Calculated properties

| formula | symmetry | case | method | remark | result |
|---|---|---|---|---|---|
| Al$_6$BiSbTe$_4$ | P4/nmm, #129 | m/n superlattice, m = 2, n = 2 | BEEF-vdW | doubtful: it includes the strain energy of another functional's geometry | formation enthalpy -0.1 eV/atom |
| HfZrCdC | Amm2, #38 | m/n superlattice, m = 1, n = 1 | PET-OMat-S (machine-learned potential) | - | Voigt–Reuss–Hill shear modulus 70.90 GPa; Young's modulus (Voigt–Reuss–Hill average) 175.7 GPa; ω$_{max}$(Γ) of the simulation cell 581.1 cm^-1; ν (Hill average) 0.239; polycrystalline longitudinal sound velocity 4.701 km/s; polycrystalline transverse sound velocity 2.752 km/s |
| MnCr | P4/mmm | 3 + 3 superlattice | r2SCAN | doubtful | net spin moment 1.3 μB per atom |
| CdTiAlGa | Pmmm, #47 | m/n superlattice, m = 1, n = 1 | PBEsol | - | density of states within about 0.4 eV of the Fermi energy 0.385 states/eV per atom; Voigt–Reuss–Hill shear modulus 63.71 GPa; Young's modulus (Voigt–Reuss–Hill average) 159.2 GPa; ω$_{max}$(Γ) of the simulation cell 296.7 cm^-1; ν (Hill average) 0.250; polycrystalline longitudinal sound velocity 5.415 km/s |
| Cs$_2$CaMgSb$_2$ | P-4m2, #115 | - | PBEsol | - | computed band-gap energy 1.2 eV |
| Sc$_2$Pt$_2$Pd$_2$ZnCd | P-4m2, #115 | m/n superlattice, m = 2, n = 2 | PBEsol | - | density of states within about 0.4 eV of the Fermi energy 0.406 states/eV per atom |
| In₂Pd₂Co₂TiHf | P4/nmm, no. 129 | 2 + 2 superlattice | PET-OMat-S (machine-learned potential) | - | B$_0$ 142 GPa |
| TaNbIr6 | P-6m2 | 1 + 1 superlattice | PBEsol+DMFT | - | highest long-lived on-site d-electron moment in the paramagnetic (PM) phase 0.030 μ_B; max. instantaneous d moment 1.700 μ_B; mass enhancement factor 1.005 |
| MgSnSe$_2$ | P4/nmm, #129 | m/n superlattice, m = 4, n = 4 | PBEsol | - | computed band-gap energy 0.0 eV |
| HgSbAs | R3m, #160 | - | PBEsol | - | formation enthalpy 0.1 eV/atom |
| Hf$_2$MnNi$_2$ | Immm, #71 | - | N12 | doubtful: it relaxed to a cell whose proportions differ from the given one's by over 8% | V/N 15 Å³/atom |
| Nb2CoIrSi2 | P-4m2 | 1 + 1 superlattice | PBEsol | - | hole effective mass m$_h$* harmonically averaged over directions 0.293 mₑ; Voigt–Reuss–Hill shear modulus 99.05 GPa; Young's modulus (Voigt–Reuss–Hill average) 257.3 GPa; ν (Hill average) 0.299; polycrystalline longitudinal sound velocity 6.310 km/s; polycrystalline transverse sound velocity 3.380 km/s |
| LiCaCl$_3$ | R3c, #161 | - | MACE-MPA-0 (machine-learned potential) | - | V/N 24 Å³/atom |
| Ba$_2$Pt$_2$InSnGe$_4$ | P4mm, #99 | m/n superlattice, m = 1, n = 1 | HSE06 | - | formation enthalpy -0.7 eV/atom |
| HfZrTi2Te8 | P2/m | 1 + 1 superlattice | r²SCAN+D3(BJ) | - | V/N 29 Å³/atom |
| CsKAgF$_5$ | Pmmm, #47 | m/n superlattice, m = 1, n = 1 | r2SCAN | - | density of states within about 0.4 eV of the Fermi energy 0.429 states/eV per atom |
| Zr3Ta3Al2 | R32 | - | PBEsol | - | density of states within about 0.4 eV of the Fermi energy 1.185 states/eV per atom |
| YInN | P3m1, #156 | m/n superlattice, m = 4, n = 4 | mTASK | - | density of states within about 0.4 eV of the Fermi energy 0.397 states/eV per atom |
| LaNbVSi2C | P4/mmm | 2 + 2 superlattice | OFR2 | - | density of states within about 0.4 eV of the Fermi energy 0.592 states/eV per atom |
| Ni$_2$PdPtSi$_2$ | P2$_1$/m, #11 | m/n superlattice, m = 2, n = 2 | PET-OMat-S (machine-learned potential) | - | B$_0$ 195 GPa |
| SrCaGe$_2$N$_2$ | P2$_1$/m, #11 | m/n superlattice, m = 2, n = 2 | r2SCAN | - | theoretical density 4.844 g/cm^3; average nearest-neighbor distance 2.044 angstrom; a-axis length 7.314 angstrom; unit cell dimension b 3.741 angstrom; lattice parameter c 7.542 angstrom; angle between the a and c axes of the conventional cell 90.27 degrees |
| Na2TiAlTe4 | P-3m1 | 2 + 2 superlattice | PBEsol | - | V/N 26 Å³/atom |
| Ba$_2$AlGaSn$_2$H$_2$ | P3m1, #156 | m/n superlattice, m = 2, n = 2 | PBEsol | doubtful | electron effective mass m* 0.08 mₑ |
| A15 Cr$_3$Ge | - | - | r²SCAN+rVV10 | - | formation enthalpy 0.1 eV/atom |